When CuZnHgBSe4 in I-4 is calculated with HSE06 hybrid DFT, the average electron effective mass is 0.13 m_e.
We ran r²SCAN+D3(BJ)-ATM on MgBeZn$_2$Te$_4$ (magnesium beryllium zinc telluride) in P3m1 (remark: doubtful) and found that its average electron effective mass is 0.18 m_e.
We ran r2SCAN meta-GGA on BaPdO$_3$ (barium palladium oxide) in R$\bar{3}$ and found that its average electron effective mass is 2.50 m_e.
When Ca$_2$InPN$_4$ in Pmn2$_1$ is calculated with DFT (PBEsol), the average electron effective mass is 0.28 m_e.
We ran HISS on Mg2CdZn2O5 in I-4m2 and found that its average electron effective mass is 0.35 m_e.
We ran HSE12 on RbLi2Sb in #225 and found that its average electron effective mass is 0.40 m_e.
When BaAu2SnTe4 in I222 is calculated with HSE06 hybrid DFT, the average electron effective mass is 0.31 m_e.
We ran DFT-LDA on ordered Mg$_{0.25}$Cd$_{0.75}$Te$_{0.25}$S$_{0.5}$Se$_{0.25}$ in Pm and found that its average electron effective mass is 0.11 m_e.
When Cs2SrCaI2Br4 in I4/mmm is calculated with r2SCAN meta-GGA, the average electron effective mass is 0.35 m_e.
When CsBaCO$_3$F in P$\bar{6}$m2 is calculated with DFT (PBEsol), the average electron effective mass is 0.52 m_e.
When BaBSe$_3$ in P1 is calculated with r2SCAN meta-GGA, the average electron effective mass is 0.99 m_e.
When Ca$_4$TiSiO$_8$ in Cmmm is calculated with TASK (remark: doubtful), the average electron effective mass is 1.28 m_e.
We ran HISS on ordered Al$_{0.8}$In$_{0.2}$P$_{0.8}$Sb$_{0.2}$ in I$\bar{4}$ (remark: doubtful) and found that its average electron effective mass is 0.32 m_e.
We ran DFT (PBEsol) on MgNa2SiSe4 in I-42m and found that its average electron effective mass is 0.24 m_e.
We ran r2SCAN meta-GGA on PbMg$_3$Se$_2$Te$_2$ in Amm2 and found that its average electron effective mass is 0.65 m_e.
When CsRb7Te4 in Pm is calculated with SCAN+rVV10, the average electron effective mass is 0.27 m_e.